Calculated properties

Task: estimate the RPBE//r2SCAN+rVV10 result for the reaction 1/2 N2(g) → N(surface) on Al(100) slab, initially bare, with N surface coverage of 3.1 atoms per square nanometre (1.27 nm² supercell) (remark: r2SCAN+rVV10 missed its lab check; a rebuilt layer, which a real surface needn't reach).
Answer: mean reaction energy (from zero up to this coverage) -1.07 eV and mean reaction energy (from 0.8 per nm² up to this coverage) -1.27 eV

Task: estimate the CCSD(T)//ωB97X-D3(BJ) result for the gas-phase dissociative electron attachment e⁻ + Ta(NtBu)Cl → Ta(NtBu) + Cl⁻ (remark: not checked against measurements).
Answer: thermochemical threshold energy at 0 K 0.90 eV

Task: estimate the DD-RSH-CAM result for the point defect Na_Mg in cubic ordered Mg0.75Cd0.25Te (P-43m) (ordered phase of the alloy).
Answer: distance from the Na atom to its nearest neighbour, Te (charge +1) 2.83 Å and displacement of the Na atom from the lattice site (charge +1) 0.80 Å

Q: What does HSE give for the point defect Si_Y in cubic yttrium(III) oxide (Ia-3) (charge 0, spin 1/2, on the Y site with 6 O at a mean 2.28 Å, about C1 symmetry, nucleus: O with 1 Si at 1.66 Å and 3 Y at 2.52 to 2.75 Å, 2.65 Å from the atom with the most spin) (remark: this charge is never the stable one)?
A: The principal ¹⁷O hyperfine value (smallest in size) is -34.4 MHz, the principal ¹⁷O hyperfine value (middle in size) is -34.9 MHz, the principal ¹⁷O hyperfine value (largest in size) is -40.1 MHz and the core-polarization part of the isotropic ¹⁷O hyperfine coupling is 0.57 MHz.